Simulation summary

We ran ωB97M-V/SMD//B3LYP-D4 on the intermediate in the aqueous cleavage of the Ge-H bond of GeH(GeH3)2-H (a cluster model of germanium) by OH⁻ (3 further explicit waters, etchant at 1 mol/L, direct path with no adduct; at this point: with the bond broken and a new group on the center) and found that its intrinsic atomic orbital (IAO) charge on the Ge center is 0.56 e, its IAO charge q(H) of the leaving atom is -0.55 e and its Wiberg bond order of the new Ge–O bond is 0.75.
We ran ωB97M-V/C-PCM//B3LYP-D4 on Ge–H bond cleavage by H2O in the Ge(SiH3)2F–H cluster model of SiGe in aqueous solution (pure water, 3 explicit water molecules added, via the associative pathway) (remark: this method missed its lab check) and found that its ΔG(separated reactants → reactant complex) at 25 °C is 17.4 kJ/mol, its Gibbs free energy of the intermediate (adduct) relative to the separated reactants at 25 °C is 14.1 kJ/mol, its G_TS2 − ΣG(isolated reactants) at 25 °C (cleavage of the Ge–H bond accompanied by 4 H transfers) is 144.7 kJ/mol and its Gibbs energy ΔG of the post-reactive complex relative to the reactants at infinite separation (25 °C) is 4.8 kJ/mol.
We ran RPBE on a single Pt adatom on clean tetragonal W2N(001) (β-Mo2N structure) (remark: the same calculation in r2SCAN+rVV10 missed its lab check on metal adatoms; the surface is metastable, as it has a lower form) and found that its Eb of the adatom relative to the free atom (negative = bound) is -5.542 eV.
We ran transition-state theory on optB88-vdW//r²SCAN+rVV10 on the reaction Mo(C6H6)2 → C12H11Mo* + H* (by C-H scission) on pristine Co(0001) (10 Pa gas pressure, 0.84 nm² cell) (remark: r2SCAN+rVV10 missed its lab check on sticking probabilities; a higher saddle may lie on the way; a structure isn't fully relaxed; crowded by its periodic images) and found that its log10 of the reaction probability at 250 °C is 0.0.
When a surface Al atom (bonded to 3 O, and to N of the adsorbate; 0.3 Å above the adsorbate-free surface's top heavy atom; one of 3 alike) beside intact adsorbed Zr(NMe2)4 on bare α-Al2O3(0001) (coverage 0.73 per nm²) is calculated with HSE06 ΔSCF on r²SCAN+rVV10 geometries (remark: its lab check passed, but had no case like this; its calibration, in a metal, may not carry over), the EB(Al 2p3/2) (adsorbate-free surface E_vac = 0, calibrated to one experimental line) is 77.98 eV.
When a Ga atom (bonded to 4 O; 3.31 Å from the defect) at an O vacancy holding one H (charge +1; as H on metal; the missing O was bonded to 2 Ga and 1 Zn; nearest metals Ga at 1.8 Å, Zn at 2.2 Å, Ga at 2.8 Å, Ga at 3.1 Å and Ga at 3.3 Å) in amorphous Ga-Zn oxide (Ga:Zn = 2:1) is calculated with r2SCAN (remark: not checked against measurements; a learned potential made the glass; without the cell's charged background, about 0.2 eV higher per unit of positive charge; with the core hole its sign may differ), the ΔEB(Ga 1s, initial state) with respect to the pristine-film Ga average is 0.32 eV and the initial-state chemical shift of the Ga 1s XPS binding energy from the same atom's defect-free value is -0.25 eV.
When the decomposition of surface-bound CH3CH(CH2)OH to surface-bound CH3C(CH2)OH and hydrogen adatom on Ir(111) is calculated with optB88-vdW//rev-vdW-DF2 (remark: the same calculation in rev-vdW-DF2 missed its lab check), the reaction barrier measured from the adsorbed reactant is 0.49 eV.
When the gas-phase reaction Al(CH3CH(CH3)O)(CH3)2 + Si(OCH3)(OSiH3)3 → Al(OSi(OSiH3)3)(CH3CH(CH3)O)(CH3) + C2H6 (second reactant: a molecular model of a methoxy group; surface modeled: silica) is calculated with transition-state theory with Eckart tunneling on PW6B95-D3(BJ)//ωB97X-D3(BJ) (remark: not checked against measurements), the common logarithm of the high-pressure limiting rate coefficient in cm³ molecule⁻¹ s⁻¹ at 100 °C is -38.4, the common logarithm of the high-pressure limiting rate coefficient in cm³ molecule⁻¹ s⁻¹ at 200 °C is -34.3, the common logarithm of the high-pressure limiting rate coefficient in cm³ molecule⁻¹ s⁻¹ at 300 °C is -31.4 and the common logarithm of the high-pressure limiting rate coefficient in cm³ molecule⁻¹ s⁻¹ at 400 °C is -29.4.